First-principles data

P6/mmm ThIr₅ (10-10) on top of I4/m Ga₂Te₅ (121) by r²SCAN+rVV10 with HSE06 band edges (remark: this method failed a lab check: a barrier's change between two metals on one substrate) => n-type Schottky barrier 0.489 eV, p-type Schottky barrier 1.01 eV
Pm-3m FeNi₃ (100) on top of Pa-3 SrN₂O₆ (100) by r²SCAN+rVV10 with HSE06 band edges (remark: this method failed a lab check: a barrier's change between two metals on one substrate) => n-type Schottky barrier 1.01 eV, p-type Schottky barrier 4.77 eV
P6₃/mmc PtSb (10-10) on top of I-42d ZnSnP₂ (101) by r²SCAN+rVV10 with HSE06 band edges (remark: this method failed a lab check: a barrier's change between two metals on one substrate) => n-type Schottky barrier 0.826 eV, p-type Schottky barrier 0.891 eV
Fm-3m Ni (100) on top of F-43m GaP (100) by r²SCAN+rVV10 with HSE06 band edges (remark: this method failed a lab check: a barrier's change between two metals on one substrate) => n-type Schottky barrier 1.65 eV, p-type Schottky barrier 0.565 eV [lab value: Ni on GaP: Schottky barrier for electrons 1.27 eV (300 K, n-type)]
Fm-3m Ir (100) on top of I4/mmm Sr₂TiO₄ (001) by r²SCAN+rVV10 with HSE06 band edges (remark: this method failed a lab check: a barrier's change between two metals on one substrate) => n-type Schottky barrier 0.405 eV, p-type Schottky barrier 3.13 eV
P6₃/mcm Hf₅Al₃N (10-10) on top of F-43m ThNiSn (110) by r²SCAN+rVV10 with HSE06 band edges (remark: this method failed a lab check: a barrier's change between two metals on one substrate) => n-type Schottky barrier -0.0765 eV, p-type Schottky barrier 0.309 eV
Immm Nb3B4(101) on P-3m1 La2O2Se(0001) by r²SCAN+rVV10 with HSE06 band edges (remark: this method failed a lab check: a barrier's change between two metals on one substrate) => n-type Schottky barrier 1.15 eV, p-type Schottky barrier 2.11 eV
Cd (0001)/SiO₂ (110) (rutile structure) stack by r²SCAN+rVV10 with HSE06 band edges => n-type Schottky barrier 2.27 eV
Ga₂AsP (110) covered by TiSi by r²SCAN with HSE06 band edges (remark: this method failed a lab check: a barrier's change between two contacts on one III–V crystal; this method failed a lab check: a barrier's change between two nitrides or other such compounds on Si or Ge) => n-type Schottky barrier 0.848 eV, p-type Schottky barrier 0.959 eV
Pm-3n V₃Sb (100) on top of P4₂/mnm SnO₂ (100) by r²SCAN+rVV10 with HSE06 band edges (remark: this method failed a lab check: a barrier's change between two metals on one substrate) => n-type Schottky barrier -0.492 eV, p-type Schottky barrier 3.35 eV
Ni2Si on CdZnTe2(110) by r²SCAN with HSE06 band edges (remark: this method failed a lab check: a barrier's change between two contacts on one III–V crystal; this method failed a lab check: a barrier's change between two nitrides or other such compounds on Si or Ge) => n-type Schottky barrier 0.549 eV, p-type Schottky barrier 0.928 eV
P2₁/c MoO₂ (010) on top of Pnma BaCO₃ (001) by r²SCAN+rVV10 with HSE06 band edges (remark: this method failed a lab check: a barrier's change between two metals on one substrate) => n-type Schottky barrier 5.20 eV, p-type Schottky barrier 1.07 eV
I4/mmm In (101) on top of R-3m Ba₃P₂O₈ (0001) by r²SCAN+rVV10 with HSE06 band edges (remark: this method failed a lab check: a barrier's change between two metals on one substrate) => n-type Schottky barrier 4.19 eV, p-type Schottky barrier 2.86 eV
Fe (110)/GeO₂ (101) (rutile structure) stack by r²SCAN+rVV10 with HSE06 band edges => n-type Schottky barrier 0.511 eV
Os (0001)/La₂SiO₅ (−101) (X1 oxyorthosilicate type) stack by r²SCAN+rVV10 with HSE06 band edges => n-type Schottky barrier 3.24 eV
SiGe (110) covered by WSi₂ by r²SCAN with HSE06 band edges => n-type Schottky barrier 0.711 eV, p-type Schottky barrier 0.323 eV
I4/mcm Ta₂Ni (211) on top of Pm-3m RbCaF₃ (100) by r²SCAN+rVV10 with HSE06 band edges (remark: this method failed a lab check: a barrier's change between two metals on one substrate) => n-type Schottky barrier 2.22 eV, p-type Schottky barrier 6.49 eV
P4₂/mnm IrO₂ (100) on top of P-4m2 InGaP₂ (112) [zincblende (110)] by r²SCAN+rVV10 with HSE06 band edges (remark: this method failed a lab check: a barrier's change between two metals on one substrate) => n-type Schottky barrier 1.49 eV, p-type Schottky barrier 0.295 eV
Ccce AuSn4(001) on I41/amd ZrSiO4(100) by r²SCAN+rVV10 with HSE06 band edges (remark: this method failed a lab check: a barrier's change between two metals on one substrate) => n-type Schottky barrier 1.90 eV, p-type Schottky barrier 4.59 eV
Fm-3m Pt (100) on top of I-42m Cu₂WS₄ (001) by r²SCAN+rVV10 with HSE06 band edges (remark: this method failed a lab check: a barrier's change between two metals on one substrate) => n-type Schottky barrier 0.953 eV, p-type Schottky barrier 1.35 eV
Ga₂AsSb (110) covered by Zn by r²SCAN with HSE06 band edges (remark: this method failed a lab check: a barrier's change between two contacts on one III–V crystal; this method failed a lab check: a barrier's change between two nitrides or other such compounds on Si or Ge) => n-type Schottky barrier 0.128 eV, p-type Schottky barrier 0.283 eV
Im-3m Nb (110) on top of I4/mmm Ca₄P₂O (001), coincidence cell 2 by r²SCAN+rVV10 with HSE06 band edges (remark: this method failed a lab check: a barrier's change between two metals on one substrate) => n-type Schottky barrier 0.0553 eV, p-type Schottky barrier 1.98 eV
I4/mmm Pa(101) on P4/nmm AcOBr(001) by r²SCAN+rVV10 with HSE06 band edges (remark: this method failed a lab check: a barrier's change between two metals on one substrate) => n-type Schottky barrier 0.868 eV, p-type Schottky barrier 4.31 eV
Cmcm TiSi₂ (021) on top of R-3m TlErS₂ (0001) by r²SCAN+rVV10 with HSE06 band edges (remark: this method failed a lab check: a barrier's change between two metals on one substrate; 4f levels left out) => n-type Schottky barrier 1.43 eV, p-type Schottky barrier 0.378 eV